Formula  System  Functional  Remark  Result
RuOF4* → RuF4* + O* on Ru(0001) precovered with 7.9 NH/nm²  surface cell area 1.02 nm²  harmonic transition-state theory on RPBE//rev-vdW-DF2  the layer rearranges into a higher form than its reference, and a lower one may exist; may be too fast, as any rise to the separated fragments isn't counted  decadic logarithm of the forward rate coefficient in s⁻¹ at 200 °C 8.8; decadic logarithm of the forward rate coefficient in s⁻¹ at 300 °C 9.6; decadic logarithm of the forward rate coefficient in s⁻¹ at 400 °C 10.2; log10 of the reactive sticking coefficient at 300 °C, neglecting site blocking by the layer 0.0
WSi2(112) surface reaction SiH3Cl* → SiH3* + Cl* (tetragonal structure, Si-terminated slab, 14.5 at./nm² of preadsorbed Si)  surface cell area 1.24 nm²  harmonic transition-state theory on RPBE//rev-vdW-DF2  the surface itself rearranges; the layer rearranges into a lower form than its reference; an adsorbed state may be short-lived; the search may have missed a lower arrangement of the layer  decadic logarithm of the forward rate coefficient in s⁻¹ at 200 °C 5.5; decadic logarithm of the forward rate coefficient in s⁻¹ at 300 °C 6.6; decadic logarithm of the forward rate coefficient in s⁻¹ at 400 °C 7.3
Rh(cyclo-C(CHCH3)CHCHCHCH)* → Rh* + cyclo-C(CHCH3)CHCHCHCH* on Rh(100)  -  harmonic transition-state theory on r2SCAN+rVV10//rev-vdW-DF2  the same calculation in rev-vdW-DF2 missed its lab check on barriers; an adsorbate's ring lies on the surface, and has nearly left its metal; DFT didn't follow the whole path  decadic logarithm of the forward rate coefficient in s⁻¹ at 200 °C 6.2; decadic logarithm of the forward rate coefficient in s⁻¹ at 300 °C 7.3; decadic logarithm of the forward rate coefficient in s⁻¹ at 400 °C 8.1
surface reaction in which Ir(cod)(Cp)* splits into Ir(cyclo[CCHCHCHCH])(cod)* and H* on an Ir(100) slab  cod: 1,5-cyclooctadiene  harmonic transition-state theory on r2SCAN+rVV10//rev-vdW-DF2  the same calculation in rev-vdW-DF2 missed its lab check on barriers  decadic logarithm of the forward rate coefficient in s⁻¹ at 200 °C 8.6; decadic logarithm of the forward rate coefficient in s⁻¹ at 300 °C 9.3; decadic logarithm of the forward rate coefficient in s⁻¹ at 400 °C 9.7; log₁₀ of the surface reaction probability per collision from the gas phase at 300 °C 0.0
reaction Al(Me-amd)(CH3)2* → Al(CH3)2* + Me-amd* on Al/Cu-terminated η2-CuAl(001) (axes b < c < a)  Me-amd: N,N'-dimethylacetamidinate  harmonic transition-state theory on RPBE//rev-vdW-DF2  no saddle was found on the path  decadic logarithm of the forward rate coefficient in s⁻¹ at 200 °C 13.0; decadic logarithm of the forward rate coefficient in s⁻¹ at 300 °C 13.1; decadic logarithm of the forward rate coefficient in s⁻¹ at 400 °C 13.1; log₁₀(k_−1/s⁻¹), reverse step, per site with θ = 1 for each reacting adsorbate, T = 300 °C 7.9; log₁₀ of the surface reaction probability per collision from the gas phase at 300 °C -7.8
decomposition of surface-bound SiHC(CH3)(NCH3)2 to surface-bound SiC(CH3)(NCH3)2 and hydrogen adatom on Co(0001)  -  harmonic transition-state theory on optB88-vdW//rev-vdW-DF2  the same calculation in rev-vdW-DF2 missed its lab check on barriers  decadic logarithm of the forward rate coefficient in s⁻¹ at 200 °C 12.5; decadic logarithm of the forward rate coefficient in s⁻¹ at 300 °C 12.6; decadic logarithm of the forward rate coefficient in s⁻¹ at 400 °C 12.7; log₁₀(k_−1/s⁻¹), reverse step, per site with θ = 1 for each reacting adsorbate, T = 300 °C 5.5
SiH3Cl(ads) → SiH2Cl(ads) + H(ads) on Si-terminated CoSi2(111), iPr-dad-precovered at 0.7 nm⁻²  1.49 nm² cell, iPr-dad: 1,4-diisopropyl-1,4-diazabutadiene  harmonic transition-state theory on r2SCAN+rVV10//rev-vdW-DF2  the same calculation in rev-vdW-DF2 missed its lab check on clean surfaces' barriers; the saddle is mainly another motion than the bond's breaking; DFT didn't follow the whole path  decadic logarithm of the forward rate coefficient in s⁻¹ at 200 °C 9.8; decadic logarithm of the forward rate coefficient in s⁻¹ at 300 °C 10.1; decadic logarithm of the forward rate coefficient in s⁻¹ at 400 °C 10.4; log₁₀(k_−1/s⁻¹), reverse step, per site with θ = 1 for each reacting adsorbate, T = 300 °C -1.3; log10 of the reactive sticking coefficient at 300 °C, neglecting site blocking by the layer -1.8
reaction AlH3(N(CH3)3)* → AlH3* + N(CH3)3* on Al-terminated RuAl(100) precovered with 22.3 Ru per nm²  surface cell area 1.07 nm²  harmonic transition-state theory on optB88-vdW//rev-vdW-DF2  the same calculation in rev-vdW-DF2 missed its lab check on clean surfaces' barriers; a bond is so stretched that an adsorbate may be little more than its pieces; the program warned about an electronic state; a pose with a barely broken bond is lower; an adsorbed state may be short-lived; it may split as it lands; the layer has a lower arrangement that the search missed; the layer is metastable; may be too fast, as any rise to the separated fragments isn't counted  decadic logarithm of the forward rate coefficient in s⁻¹ at 200 °C -3.9; decadic logarithm of the forward rate coefficient in s⁻¹ at 300 °C -0.9; decadic logarithm of the forward rate coefficient in s⁻¹ at 400 °C 1.2